DFT results

HSE06 on r²SCAN geometries run on melt-quenched amorphous InGaZnO4 (quench rate 3 K/ps), O atom (neighbours Ga at 1.87 Å (which has 4 O), Zn at 1.97 Å (4 O), In at 2.07 Å (4 O); 3.95 Å from the defect) at an O vacancy holding two H (charge +1; as H2; the missing O was bonded to 1 In, 1 Ga and 1 Zn; nearest metals In at 2.1 Å, Zn at 2.4 Å, Zn at 2.9 Å, Ga at 3.0 Å and Ga at 3.2 Å) (remark: not checked against measurements; a learned potential made the glass; it may ionize in a larger cell; this form is never the stable one in HSE06) finished: isotropic hyperfine interaction constant of the ¹⁷O nucleus = -62.6 MHz, principal ¹⁷O hyperfine coupling constant of smallest magnitude = -50.5 MHz, intermediate-magnitude principal value of the ¹⁷O hyperfine tensor = -50.7 MHz, oxygen-17 principal hyperfine parameter A of largest magnitude = -86.7 MHz
r2SCAN run on monoclinic (P21/c) ZrO2 with Ti on 6.25% of the cation sites, stress-free, one quasi-random Zr30Ti2O64 cell finished: ⟨ε^S⟩, static relative permittivity = 21.4, smallest principal static relative permittivity, strain-clamped = 17.1, second-largest principal static permittivity at constant strain = 22.4, maximum principal static dielectric constant, strain-clamped = 24.8
scalar-relativistic Hartree-Fock run on free pair of neutral bromine and lanthanum atoms, lowest electronic state found, head-on collision, by centre-of-mass energy (remark: not checked against measurements) finished: closest-approach distance at 1 eV = 2.101 Å, closest-approach distance at 3 eV = 2.017 Å, closest-approach distance at 10 eV = 1.829 Å, closest-approach distance at 30 eV = 1.575 Å, closest-approach distance at 100 eV = 1.250 Å, closest-approach distance at 300 eV = 0.952 Å
r²SCAN+rVV10 run on Ti-doped monoclinic ZrO2 (P21/c) with 6.25% of cation sites substituted, clamped to the polar phase's (001) plane at +2% biaxial strain, in its own lowest orientation, one quasi-random Zr30Ti2O64 cell (remark: not checked against measurements) finished: calculated bandgap (counting any defect levels) = 3.44 eV
r²SCAN on HSE06 geometries run on wurtzite AlN [P63mc], As on Al's site, charge -1, spin 1/2, about Cs symmetry, nucleus: Al with 4 N at 1.89 to 1.90 Å, 2.81 Å from the atom with the most spin, mean of 2 alike (remark: this charge is never the stable one; the isotropic part lacks core polarization) finished: isotropic hyperfine parameter a for ²⁷Al = -3.53 MHz, b(²⁷Al) = (A∥ − A_iso)/2 = 1.94 MHz
HSE06+rVV10 on r²SCAN+rVV10 geometries run on single Sc atom on freestanding pristine monolayer 1H-MoSe2 (remark: the same calculation in r2SCAN+rVV10 missed its lab check) finished: transition-state energy for penetration relative to the free atom = -0.83 eV
rev-vdW-DF2 run on the reaction Ti(NH2)(HI)I3* → Ti(NH2)I3* + HI* on N/Ti-terminated TiN(100) (remark: this method puts whole depositions too far uphill; a pose with a barely broken bond is lower) finished: reaction energy relative to isolated adsorbed species, without coadsorbate interactions = -1.24 eV
DD-RSH-CAM run on GeAsSe [Pnna], S on Se's site (remark: this charge state isn't settled) finished: closest sulfur–germanium distance, charge state 0 = 2.23 Å, S displacement from the ideal lattice site, charge state 0 = 0.15 Å, closest sulfur–germanium distance, charge state -2 = 2.24 Å, S displacement from the ideal lattice site, charge state -2 = 0.23 Å
LDA run on wz-GaN:Mg,Zr with 16.7% Mg and 16.7% Zr as percentages of all cation sites, stress-free, one quasi-random Ga32Mg8Zr8N48 cell (remark: the same calculation in HSE06 missed its lab check) finished: calculated bandgap (counting any defect levels) = 1.84 eV
r²SCAN+rVV10 run on single Bi adatom on a MoS2 monolayer finished: nearest-neighbour distance to S at the saddle point for the most facile hop = 3.48 Å, vertical distance above the clean surface's outermost atom at the saddle of the minimum-barrier hop = 3.04 Å, q_Bader(TS), lowest-barrier hop = 0.13 e, Hirshfeld spin moment (absolute value) of the diffusing adatom at the top of the lowest hopping barrier = 2.62 μ_B
LAK on r²SCAN geometries run on amorphous 1:1:4 indium-gallium-zinc oxide, O atom (bonded to 4 Zn at 1.90 to 2.05 Å), defect-free, quenched sample 3 (remark: such values missed their lab check; a learned potential made the glass) finished: ¹⁷O QCC (C_Q) = 2.49 MHz
r2SCAN run on chalcopyrite TlCuSe2, r2SCAN structure (remark: its Fermi surface is small, so slight doping could change this greatly; it has a gap, or nearly one, in some functional, so may be no metal) finished: Sharvin conductance per unit area through the (001) plane = 0.00349 ×10¹⁵ S/m², Sharvin conductance per unit area through the (100) plane = 0.00440 ×10¹⁵ S/m², Sharvin conductance per unit area through the (110) plane = 0.00466 ×10¹⁵ S/m², Sharvin conductance per unit area through the (101) plane = 0.00442 ×10¹⁵ S/m², Sharvin conductance per unit area through the (111) plane = 0.00464 ×10¹⁵ S/m²